Formula & Symmetry & Case & Theory & Remark & Result \\
\hline
CuOPTh & P4/nmm, no. 129 & - & r²SCAN + SOC & The undoped crystal's own electrons and holes change the coefficient by 10 μV/K or more up to 10²⁰ per cm³ at 300 K, up to 10²⁰ at 600 K and up to 10²⁰ at 900 K, and the second set's often at heavier doping and lower temperature too. Those values hang on the overlap, and on giving electrons and holes the same relaxation time. r2SCAN can close a real gap & undoped conductivity over relaxation time (300 K) 8.0 ×10¹⁸ per Ω m s; undoped conductivity over relaxation time (600 K) 11 ×10¹⁸ per Ω m s; undoped conductivity over relaxation time (900 K) 14 ×10¹⁸ per Ω m s \\
orthorhombic PdSe2 & Pbca & at 300 K & r²SCAN+rVV10 & - & median speed (heat carriers along the best direction) 2.0 km/s; median lifetime (heat carriers along the best direction) 19 ps \\